DFT results

- ordered CdSi$_{0.5}$Ge$_{0.5}$N$_{2}$ [I-4]: LDA formation energy per atom -0.7 eV atom⁻¹
- Ba$_{2}$ReH$_{7}$ [Cm]: MS-B86bl formation energy per atom -0.4 eV atom⁻¹
- Y2Zn [I4/mcm]: r2SCAN+rVV10+SOC formation energy per atom -0.2 eV atom⁻¹
- Hf2CSi [P63/mmc]: GGA-PBEsol formation energy per atom -0.9 eV atom⁻¹
- Ag2HgSiSSe3 [Cm]: HSE formation energy per atom -0.4 eV atom⁻¹
- ordered RhCd$_{0.5}$Mg$_{1.5}$ [Cmmm]: r2SCAN+D3(BJ) formation energy per atom -0.4 eV atom⁻¹
- Sr$_{4}$H$_{5}$F$_{3}$ [P-43m]: r²SCAN formation energy per atom -2.0 eV atom⁻¹
- SrSiAs$_{2}$ [I-42d]: GGA-PBEsol formation energy per atom -0.6 eV atom⁻¹
- Ge$_{3}$N$_{2}$O$_{3}$ [Cmcm]: HSE formation energy per atom -0.8 eV atom⁻¹
- NaNbS$_{3}$ [R-3]: SOGGA11 formation energy per atom -0.9 eV atom⁻¹
- V$_{2}$CN [P-6m2]: GGA-PBEsol formation energy per atom -0.8 eV atom⁻¹
- Rh2CdIn [P4/mmm]: RPA@r2SCAN formation energy per atom -0.4 eV atom⁻¹
- BaPdTe$_{2}$O$_{6}$ [C2/c]: MACE-MPA-0 (machine-learned potential) formation energy per atom -1.5 eV atom⁻¹
- ScIrSi$_{3}$ [I4mm]: GGA-PBEsol formation energy per atom -0.7 eV atom⁻¹
- In$_{2}$Al$_{2}$N$_{3}$As [Pmm2]: LDA (remark: doubtful: it includes the strain energy of another functional's geometry) formation energy per atom -0.6 eV atom⁻¹
- Hg2SnGeAs4 [I-4]: PBEsol+D3(BJ) (remark: doubtful: it includes the strain energy of another functional's geometry) formation energy per atom 0.1 eV atom⁻¹
- Ga5Al3Sb2As6 [Amm2]: TPSS (remark: doubtful: it includes the strain energy of another functional's geometry) formation energy per atom -0.3 eV atom⁻¹
- ordered Na$_{0.5}$K$_{0.5}$H [R3m]: MACE-MPA-0+D3(BJ) (machine-learned potential) formation energy per atom -0.2 eV atom⁻¹
- AuPbAsO$_{4}$ [P-1]: GGA-PBEsol formation energy per atom -1.0 eV atom⁻¹
- Pt$_{2}$CoNiCu$_{2}$Al$_{4}$ [Cm]: PET-OMat-S (machine-learned potential) formation energy per atom -0.5 eV atom⁻¹
- Zr6CoSe2 [P-62m]: r²SCAN formation energy per atom -0.8 eV atom⁻¹
- Cu$_{2}$Ga$_{3}$ [P-3m1]: r2SCAN-L formation energy per atom 0.0 eV atom⁻¹
- Fe$_{2}$Ga [I4/mcm]: SOGGA formation energy per atom 0.1 eV atom⁻¹
- ZrSe$_{5}$ [Cmcm]: HSE06+D3(BJ) formation energy per atom -0.8 eV atom⁻¹